cubic yttrium oxide, H(i)–N(O) center, charge +1, spin 1/2, about C1 symmetry, nucleus: Y with 5 O at 2.19 to 2.34 Å, 1 N at 2.40 Å and 1 H at 2.66 Å, 2.4 Å from the atom with the most spin | HSE06 (remark: this charge is never the stable one) | net spin on the atom (in its Voronoi cell) -0.001 electrons | net s spin on the atom (in its PAW sphere) -0.001 electrons | net p spin on the atom (in its PAW sphere) -0.001 electrons | net f spin on the atom (in its PAW sphere) 0.002 electrons
gallium arsenide, H(i)–Ga(As) center, charge 0, spin 1/2, about Cs symmetry, nucleus: Ga with 1 H at 1.69 Å and 3 Ga at 2.37 to 2.57 Å, part of the defect and with the most spin | HSE06 | net spin on the atom (in its Voronoi cell) 0.221 electrons | net s spin on the atom (in its PAW sphere) 0.001 electrons | net p spin on the atom (in its PAW sphere) 0.200 electrons | net d spin on the atom (in its PAW sphere) 0.011 electrons
aluminum nitride, V(Al)–Si(Al) center, charge 0, spin 1, about C1 symmetry, nucleus: Si with 4 N at 1.69 to 1.80 Å, part of the defect, 5.01 Å from the atom with the most spin | DD-PBE0 on HSE06 geometries | net spin on the atom (in its Voronoi cell) 0.000 electrons
monoclinic hafnium oxide (P21/c, monoclinic), O(i)–Zr(Hf) center, charge -1, spin 1/2, about C1 symmetry, nucleus: Hf with 7 O at 2.05 to 2.24 Å, 3.18 Å from the atom with the most spin | r2SCAN on HSE06 geometries (remark: this charge is never the stable one) | net spin on the atom (in its Voronoi cell) -0.005 electrons
diamond (carbon), S(C)–Al(C) center, charge 0, spin 1/2, about Cs symmetry, nucleus: C with 4 C at 1.53 to 1.55 Å, 3.02 Å from the atom with the most spin, mean of 2 alike | r2SCAN on HSE06 geometries | net spin on the atom (in its Voronoi cell) 0.005 electrons
θ-Al2O3 (C2/m), Ga on Al's site next to Si on Al's site, charge 0, spin 1/2, on the Al site with 4 O at a mean 1.77 Å and the Al site with 4 O at a mean 1.77 Å, about C1 symmetry, nucleus: O with 1 Si at 1.68 Å and 2 Al at 1.90 to 1.95 Å, 1.68 Å from the atom with the most spin | r2SCAN on HSE06 geometries (remark: this charge is never the stable one) | net spin on the atom (in its Voronoi cell) 0.060 electrons
germanium, Mg(Ge), at the measured lattice, charge -1, spin 1/2, about Cs symmetry, nucleus: Ge with 4 Ge at 2.42 to 2.46 Å, 2.42 Å from the atom with the most spin, mean of 2 alike | HSE06 (remark: not fully relaxed; probably depends on the cell's size; sensitive to the k-mesh) | net spin on the atom (in its Voronoi cell) 0.024 electrons | net p spin on the atom (in its PAW sphere) 0.012 electrons | net d spin on the atom (in its PAW sphere) 0.003 electrons
A-type lanthanum oxide, V(La)–Si(La) center, charge -1, spin 1/2, about C1 symmetry, nucleus: La with 7 O at 2.36 to 2.88 Å, 4.56 Å from the atom with the most spin | DD-PBE0 on HSE06 geometries (remark: this charge is never the stable one) | net spin on the atom (in its Voronoi cell) 0.004 electrons
hexagonal boron nitride, Be(B)–Al(B) center, at the measured lattice, charge 0, spin 1/2, about C1 symmetry, nucleus: Al with 4 N at 1.75 to 2.03 Å, part of the defect, 1.79 Å from the atom with the most spin | DD-PBE0 on HSE06 geometries | net spin on the atom (in its Voronoi cell) 0.008 electrons
bixbyite indium oxide, Tc(In), charge +3, spin 1/2, on the In site with 6 O at a mean 2.19 Å, about C2 symmetry, nucleus: In with 6 O at 2.10 to 2.39 Å, 3.92 Å from the atom with the most spin, mean of 2 alike | DD-PBE0 on HSE06 geometries | net spin on the atom (in its Voronoi cell) 0.001 electrons
HfZrO4 (Pc), La on Zr's site next to a vacancy of O, polar orthorhombic phase, Hf and Zr in alternate (001) planes, charge 0, spin 1/2, on the O site with 1 Hf and 2 Zr at a mean 2.11 Å, about C1 symmetry, nucleus: La with 7 O at 2.30 to 2.81 Å, part of the defect, 3.71 Å from the atom with the most spin | HSE06 | net spin on the atom (in its Voronoi cell) 0.199 electrons | net s spin on the atom (in its PAW sphere) 0.007 electrons | net p spin on the atom (in its PAW sphere) 0.018 electrons | net d spin on the atom (in its PAW sphere) 0.042 electrons | net f spin on the atom (in its PAW sphere) 0.009 electrons
4H-silicon carbide (P63mc, hexagonal), N(i)–S(C) center, 4H polytype, charge 0, spin 1/2, on the hexagonal site of C, about C1 symmetry, nucleus: C with 4 Si at 1.86 to 1.90 Å, 1.86 Å from the atom with the most spin | PBEsol on HSE06 geometries (remark: this charge is never the stable one) | net spin on the atom (in its Voronoi cell) 0.027 electrons
m-zirconia, Se(O), charge +3, spin 1/2, on the O site with 3 Zr at a mean 2.09 Å, about C1 symmetry, nucleus: Zr with 7 O at 2.03 to 2.30 Å and 1 Se at 3.54 Å, 3.54 Å from the atom with the most spin | r2SCAN on HSE06 geometries (remark: this charge is never the stable one) | net spin on the atom (in its Voronoi cell) 0.005 electrons
silicon, Mn(i)–Au(Si) center, charge 0, spin 2, about Cs symmetry, nucleus: Si with 3 Si at 2.33 to 2.38 Å, 1 Au at 2.44 Å and 1 Mn at 2.77 Å, 2.77 Å from the atom with the most spin | HSE06 (remark: sensitive to the k-mesh) | net spin on the atom (in its Voronoi cell) 0.049 electrons | net s spin on the atom (in its PAW sphere) 0.005 electrons | net p spin on the atom (in its PAW sphere) 0.018 electrons
rutile titanium dioxide, Tc(Ti), charge -2, spin 3/2, about Cs symmetry, nucleus: O with 3 Ti at 1.87 to 2.03 Å, 4.58 Å from the atom with the most spin | r2SCAN on HSE06 geometries (remark: this charge is never the stable one) | net spin on the atom (in its Voronoi cell) 0.010 electrons
HfSiO4 (I41/amd), Co on Hf's site, charge -1, spin 2, about C2v symmetry, nucleus: Si with 4 O at 1.63 to 1.64 Å, 3.61 Å from the atom with the most spin, mean of 2 alike | r2SCAN on HSE06 geometries | net spin on the atom (in its Voronoi cell) 0.007 electrons
disilicon dinitride oxide (Cmc21, orthorhombic), F(O)–F(O) center, charge -1, spin 1/2, about Cs symmetry, nucleus: F with 2 Si at 1.91 to 1.92 Å, part of the defect, 1.91 Å from the atom with the most spin | HSE06 (remark: this charge is never the stable one) | net spin on the atom (in its Voronoi cell) 0.087 electrons | net s spin on the atom (in its PAW sphere) 0.005 electrons | net p spin on the atom (in its PAW sphere) 0.060 electrons
β-silicon nitride, Pd(Si), charge -2, spin 1, about Cs symmetry, nucleus: Si with 4 N at 1.64 to 1.77 Å, 2.95 Å from the atom with the most spin, mean of 2 alike | r2SCAN on HSE06 geometries | net spin on the atom (in its Voronoi cell) 0.012 electrons
rutile GeO2 (P42/mnm), Hg on Ge's site, charge +1, spin 1/2, about D2h symmetry, nucleus: Hg with 6 O at 2.00 to 2.08 Å, part of the defect and with the most spin | r2SCAN on HSE06 geometries | net spin on the atom (in its Voronoi cell) 0.244 electrons
rutile tin dioxide, H(i)–Ga(Sn) center, charge +1, spin 1/2, about C1 symmetry, nucleus: Sn with 6 O at 2.03 to 2.22 Å, 4.9 Å from the atom with the most spin | DD-PBE0 on HSE06 geometries | net spin on the atom (in its Voronoi cell) 0.000 electrons
indium phosphide, Ge(P), charge 0, spin 1/2, about C1 symmetry, nucleus: P with 4 In at 2.56 to 2.59 Å, 4.11 Å from the atom with the most spin | HSE06 (remark: sensitive to the k-mesh) | net spin on the atom (in its Voronoi cell) 0.071 electrons | net s spin on the atom (in its PAW sphere) 0.003 electrons | net p spin on the atom (in its PAW sphere) 0.041 electrons
zinc-blende Si0.5Ge0.5, Pd(Si), an ordered alloy, charge +1, spin 1/2, about C3v symmetry, nucleus: Si with 4 Ge at 2.39 to 2.41 Å, 6.19 Å from the atom with the most spin, mean of 3 alike | PBEsol on HSE06 geometries (remark: sensitive to the k-mesh) | net spin on the atom (in its Voronoi cell) 0.032 electrons
gallium nitride, Re(Ga), charge +3, spin 1/2, about Cs symmetry, nucleus: Re with 4 N at 1.86 to 1.88 Å, part of the defect and with the most spin | HSE06 | net spin on the atom (in its Voronoi cell) 0.650 electrons | net s spin on the atom (in its PAW sphere) 0.007 electrons | net p spin on the atom (in its PAW sphere) -0.001 electrons | net d spin on the atom (in its PAW sphere) 0.669 electrons
β-Ga2O3 (C2/m), K on Ga's site, charge +1, spin 3/2, on the Ga site with 4 O at a mean 1.84 Å, about C1 symmetry, nucleus: K with 6 O at 2.22 to 3.22 Å, part of the defect, 2.22 Å from the atom with the most spin | r2SCAN on HSE06 geometries (remark: a lower, rearranged state exists) | net spin on the atom (in its Voronoi cell) 0.048 electrons